Q: What does r2SCAN with HSE06 band edges give for a Ca-on-Mg antisite defect in clinopyroxene CaMgGe2O6 (in the growth that favours it most)?
A: The defect formation enthalpy with the Fermi energy at midgap is 0.41 eV.

Q: What does r2SCAN with HSE06 band edges give for interstitial Ba in BaZr4(PO4)6 (R-3) (in the growth that favours it most) (remark: further charges may be stable)?
A: The defect formation enthalpy with the Fermi energy at midgap is -1.28 eV.

Task: estimate the r2SCAN with HSE06 band edges result for Sb on Sn's site in Sr6SnO8 (Fm-3m) (in the growth that favours it most) (remark: further charges may be stable).
Answer: defect formation enthalpy with the Fermi energy at midgap -1.11 eV

Task: estimate the r2SCAN with HSE06 band edges result for Pb on Bi's site in Bi14O16(SeO4)5 (C2) (site 4c at 0.24 0 0.82, in equilibrium with the phases into which the crystal would decompose) (remark: further charges may be stable).
Answer: defect formation enthalpy with the Fermi energy at midgap 0.36 eV

Q: What does r2SCAN with HSE06 band edges give for W substituting for As in trigonal PbAs2O6 (P-31m, #162) (in the growth that favours it most)?
A: The defect formation enthalpy with the Fermi energy at midgap is 1.15 eV.

Task: estimate the r2SCAN with HSE06 band edges result for Bi substituting for Hf in orthorhombic HfO2 (Pca21, #29) (in the growth that favours it most) (remark: further charges may be stable).
Answer: defect formation enthalpy with the Fermi energy at midgap 0.39 eV

Task: estimate the r2SCAN with HSE06 band edges result for Al substituting for Ge in monoclinic K2ZrGe2O7 (C2/c, #15) (in the growth that favours it most) (remark: further charges may be stable).
Answer: defect formation enthalpy with the Fermi energy at midgap 0.19 eV

Q: What does r2SCAN with HSE06 band edges give for Pr substituting for Ba in double perovskite Ba2MgWO6 (Fm-3m, #225) (in the growth that favours it most) (remark: further charges may be stable)?
A: The defect formation enthalpy with the Fermi energy at midgap is -0.91 eV.

Q: What does r2SCAN+rVV10 with HSE06 band edges give for Pr substituting for In in monoclinic In2MoO4(TeO3)2 (P21/c, #14) (site 4e at 0.03 0.21 0.19, in the growth that favours it most)?
A: The defect formation enthalpy with the Fermi energy at midgap is 0.68 eV.

Q: What does r2SCAN with HSE06 band edges give for Ti substituting for Nb in cubic Li3NbO4 (I-43m, #217) (in the growth that favours it most)?
A: The defect formation enthalpy with the Fermi energy at midgap is 0.00 eV.

Task: estimate the r2SCAN with HSE06 band edges result for a N-on-O antisite defect in triclinic Al17O21N3 (P1, #1) (site 1a at 0.15 0.9 0.17, in the growth that favours it most) (remark: further charges may be stable).
Answer: defect formation enthalpy with the Fermi energy at midgap 0.85 eV

Task: estimate the r2SCAN with HSE06 band edges result for Cl substituting for O in monoclinic BaSi2O5 (site 8f at 0.23 0.01 0.91, in the growth that favours it most).
Answer: defect formation enthalpy with the Fermi energy at midgap 0.93 eV

Q: What does r2SCAN with HSE06 band edges give for Nb substituting for Hf in trigonal Cs2HfF6 (P-3m1, #164) (in the growth that favours it most)?
A: The defect formation enthalpy with the Fermi energy at midgap is -1.05 eV.

Task: estimate the r2SCAN+rVV10 with HSE06 band edges result for Mn substituting for Ca in trigonal SrCa2P2 (P-3m1, #164) (in the growth that favours it most).
Answer: defect formation enthalpy with the Fermi energy at midgap 0.68 eV

Task: estimate the r2SCAN with HSE06 band edges result for W substituting for Sb in triclinic Bi3SbO7 (P-1, #2) (site 1a at 0 0 0, in the growth that favours it most).
Answer: defect formation enthalpy with the Fermi energy at midgap -0.14 eV

Q: What does r2SCAN with HSE06 band edges give for Mn on In's site in RbIn5S8 (C2/m) (site 4i at 0.15 0 0.42, in the growth that favours it most)?
A: The defect formation enthalpy with the Fermi energy at midgap is 0.57 eV.

Task: estimate the r2SCAN with HSE06 band edges result for Cl on O's site in SrCa5O6 (C2/m) (site 8j at 0.24 0.33 0.75, in the growth that favours it most) (remark: further charges may be stable).
Answer: defect formation enthalpy with the Fermi energy at midgap 0.44 eV

Q: What does r2SCAN with HSE06 band edges give for Si on V's site in BiMgVO5 (P21/c) (in the growth that favours it most) (remark: further charges may be stable)?
A: The defect formation enthalpy with the Fermi energy at midgap is 0.49 eV.

Task: estimate the r2SCAN with HSE06 band edges result for a Ba-on-Mg antisite defect in tetragonal BaMgO2 (P4/nmm, #129) (in the growth that favours it most).
Answer: defect formation enthalpy with the Fermi energy at midgap 2.30 eV

Q: What does r2SCAN with HSE06 band edges give for Co substituting for Zn in tetragonal BaZnAsF (P4/nmm, #129) (in the growth that favours it most)?
A: The defect formation enthalpy with the Fermi energy at midgap is 0.40 eV.

Task: estimate the r2SCAN with HSE06 band edges result for Ho substituting for Li in α-Li5AlO4 (site 8c at 0.17 0.62 0.61, in the growth that favours it most) (remark: further charges may be stable).
Answer: defect formation enthalpy with the Fermi energy at midgap 0.53 eV

Task: estimate the r2SCAN with HSE06 band edges result for the Ba self-interstitial in orthorhombic BaTi2O5 (Pnma, #62) (in the growth that favours it most) (remark: further charges may be stable).
Answer: defect formation enthalpy with the Fermi energy at midgap 3.14 eV

Q: What does r2SCAN with HSE06 band edges give for Sb substituting for Sn in β-NaFeO2-type MgSnN2 (in equilibrium with the phases into which the crystal would decompose)?
A: The defect formation enthalpy with the Fermi energy at midgap is -0.02 eV.

Task: estimate the r2SCAN with HSE06 band edges result for Nb substituting for W in scheelite CaWO4 (in the growth that favours it most) (remark: further charges may be stable).
Answer: defect formation enthalpy with the Fermi energy at midgap 0.31 eV

Q: What does r2SCAN with HSE06 band edges give for Cl on O's site in Ba3Zr2O7 (I4/mmm) (site 4e at 0 0 0.31, in the growth that favours it most) (remark: further charges may be stable)?
A: The defect formation enthalpy with the Fermi energy at midgap is -0.34 eV.

Q: What does r2SCAN with HSE06 band edges give for O vacancy in Li4TaNb3O12 (R3) (site 9b at 0.01 0.38 0.47, in the growth that favours it most) (remark: further charges may be stable)?
A: The defect formation enthalpy with the Fermi energy at midgap is -0.80 eV.

Task: estimate the r2SCAN with HSE06 band edges result for Mn substituting for Dy in orthorhombic Dy2OS2 (Pnma, #62) (site 4c at 0.16 0.25 0.76, in the growth that favours it most).
Answer: defect formation enthalpy with the Fermi energy at midgap 0.59 eV

Task: estimate the r2SCAN with HSE06 band edges result for Pb substituting for Bi in monoclinic Bi2PdZrO6 (C2, #5) (in the growth that favours it most) (remark: further charges may be stable).
Answer: defect formation enthalpy with the Fermi energy at midgap -0.06 eV

Task: estimate the r2SCAN with HSE06 band edges result for Ta substituting for Zr in monoclinic BaZr2F10 (C2/c, #15) (in the growth that favours it most).
Answer: defect formation enthalpy with the Fermi energy at midgap -1.41 eV

Task: estimate the r2SCAN with HSE06 band edges result for Gd on La's site in La6WO12 (R-3) (in the growth that favours it most) (remark: further charges may be stable).
Answer: defect formation enthalpy with the Fermi energy at midgap 0.15 eV

Task: estimate the r2SCAN with HSE06 band edges result for Pm substituting for In in monoclinic InSbO4 (P21/c, #14) (in the growth that favours it most).
Answer: defect formation enthalpy with the Fermi energy at midgap 1.06 eV

Q: What does r2SCAN with HSE06 band edges give for W substituting for Sb in wurtzite-derived Mg2SbN3 (Cmc21, #36) (in equilibrium with the phases into which the crystal would decompose) (remark: further charges may be stable)?
A: The defect formation enthalpy with the Fermi energy at midgap is 0.49 eV.